First-principles data

When Pb on C's site in 3C-SiC (F-43m) (neutral) is calculated with PBEsol (partly with r²SCAN force constants) + T-matrix (remark: not checked against measurements), the first (lowest) phonon-scattering resonance frequency, from phase shifts, whether sharp or broad is 2.8 THz.